Na2BaCu2Mo3O12 in I41/acd; DFT (r2SCAN); volume: 14.1 Å³/atom
monoclinic CoRuAlSi in P21; DFT (r2SCAN); net moment: 0.00 μB/atom
trigonal Co4Mn9O26 in P321; r2SCAN+U+rVV10; energy of formation: -1.46 eV/atom
SrMgCdP2 in C2/m, (111) surface; DFT (PBEsol); surface energy: 0.56 J/m2
tetragonal CsLaCu4As4 in P4/mmm; DFT (r2SCAN); energy of formation: -0.53 eV/atom
Li15MnO7N in Pm; a learned potential, harmonic, on a structure that the potential relaxed and DFT didn't; lowest optical phonon at Γ (negative if imaginary) by a learned potential: 79 cm⁻¹; highest phonon at Γ without the LO shift by a learned potential: 703 cm⁻¹; lowest phonon among the waves that double the cell (negative if imaginary) by a learned potential: -35 cm⁻¹; most imaginary phonon (negative, or 0 if there is none) by a learned potential: -35 cm⁻¹; top of the phonon spectrum by a learned potential: 735 cm⁻¹
trigonal RbHf2Ti3C4O2 in P-3m1; DFT (r2SCAN); net moment: 0.00 μB/atom
Sn2IrO6 in Cmmm; DFT (r2SCAN); shear modulus: 97 GPa; Young's modulus: 256 GPa
tetragonal Sr2HfSi8O20 in I422; PBE0; net moment: 0.00 μB/atom
trigonal Ni43Au14Al2 (0001) surface in P-3, slab: large; learned potential, on a structure that it relaxed and DFT didn't; adsorption energy of O by a learned potential, on a structure that it relaxed and DFT didn't: 3.15 eV; adsorption energy of OOH by a learned potential, on a structure that it relaxed and DFT didn't: 4.83 eV; adsorption energy of O less that of OOH by a learned potential, on a structure that it relaxed and DFT didn't: -1.69 eV
monoclinic Nb31VGe15B in Cm; DFT (r2SCAN); energy above competing phases: 23 meV/atom; states at Fermi level: 0.36 per eV per atom
tetragonal Zr2FeNiSb2 in I-42d; evGW0 from r2SCAN; least direct gap by evGW0: 1.15 eV
zavaritskite (BiOF); DFT (r2SCAN); energy of formation: -1.94 eV/atom
tetragonal Mg2Co5SiB2 (311) surface in P4/mbm, without spin polarization; DFT (r2SCAN); work function: 4.39 eV
tetragonal Ir4Cu2Ga9 (100) surface in P-4c2; DFT (r2SCAN); surface energy: 1.40 J/m2
orthorhombic Cs2MgHg2S4 in Ibam, S-site P; the study of a defect (r2SCAN+rVV10, along one configuration coordinate); room-temperature width of the acceptor's emission band: 0.47 eV; defect's Huang-Rhys factor: 38.4